compound, space group, functional, remark, result, observed
Zr3O, R-3c, PBEsol with the coupling to phonons, -, Sommerfeld constant γ 4.29 mJ/(mol K²), -
BaRh2Si2, I4/mmm, DFT-PBEsol, -, ρ_calc 6.73 g/cm^3; N(E_F) 0.26 per eV per atom, -
strontium tellurite, P21/m, DFT-r2SCAN, without LO-TO splitting, highest-frequency Γ mode without LO–TO splitting 753 cm-1, -
baddeleyite (zirconium dioxide), -, vdW-DF3-opt2, -, formation energy from the elements -3.7 eV/atom, "formation enthalpy = -3.7915 eV/atom (baddeleyite, 298.15 K)"